Formula & Method & Remark & (+1/-1) transition level standard deviation over samples (most stable site per charge, only hydride configurations in the -1 state) [eV] \\
\hline
H at an interstitial site in amorphous InGaZnO$_{4}$ formed by cooling at 3 K/ps & DD-PBE0 & a learned potential made the glass; not checked against measurements & 0.11 \\